* amorphous BO0.91N0.39/4H-SiC: r2SCAN (remark: a learned potential made the glass) mass density of the insulator 1.680 g cm⁻³, insulator's high-frequency relative permittivity ε_∞ 2.305
* amorphous Ti0.6Ta0.4O1.89N0.21/GaN: r2SCAN (remark: a learned potential made the glass) mass density of the insulator 4.988 g cm⁻³, insulator's high-frequency relative permittivity ε_∞ 4.673
* amorphous Hf0.7Ta0.3O2.15/1L-MoSe2: r2SCAN (remark: a learned potential made the glass; this method failed its lab check) mass density of the insulator 8.324 g cm⁻³, insulator's high-frequency relative permittivity ε_∞ 4.123
* amorphous B0.8Ti0.2O1.6/GaN: r2SCAN (remark: a learned potential made the glass) mass density of the insulator 1.938 g cm⁻³, insulator's high-frequency relative permittivity ε_∞ 2.440